DFT results

crystal & space group & theory & V/N [Å^3/atom] \\
\hline
NiRb₂H₄ & I4/mmm & r2SCAN & 19.8 \\
HfCd₄PbO₈ & P2/m & r2SCAN & 13.1 \\